Computed values

YSc2Al2N5 (yttrium scandium aluminum nitride) (space group Cm) by r²SCAN => crystallographic density Dx 4.600 g/cc, avg. NN distance rNN 2.097 Å, lattice parameter a 10.39 Å, lattice constant b 3.133 Å, c-axis lattice parameter 7.715 Å, lattice parameter β (conventional cell) 119.5 deg
NaCrTiS4 (sodium chromium titanium sulfide) (space group Cm), under 5 GPa by LAK => magnetization M 0.43 μ_B/atom
GeSi3 (space group Pmmn), (001) biaxial strain, ε = +1.5% by PBEsol on HSE06 bands+SOC (remark: doubtful) => electron mobility averaged over all directions at 300 K 2228 cm²/Vs, μn (∥ strain plane, avg., 300 K) 3098 cm²/Vs, μe at 300 K (⊥ strained plane) 487.4 cm²/Vs, μp at 300 K (isotropic average) 5202 cm²/Vs, 300 K average hole mobility in the plane of the applied strain 4685 cm²/Vs, hole mobility μ⊥ at 300 K (perpendicular to the strain plane) 6236 cm²/Vs
RbKAuAs (rubidium potassium gold arsenide) (space group Ama2) by r²SCAN => frequency of the lowest Γ-point optical mode (negative values denote imaginary frequencies) 42.21 1/cm
Al3BN4 (space group P-43m), under 1.5 GPa by PBEsol => static εr 9.8
MgHg2Se3 (magnesium mercury selenide) (space group Cm) by r²SCAN => ω_max(Γ) of the simulation cell 282.8 1/cm
CGe4SiSn2 (space group Fmm2) by PBEsol => bulk modulus B 76 GPa
CdZn2S3 (cadmium zinc sulfide) (space group I-4m2) by PBEsol => average volume per atom 21.0 Å³ per atom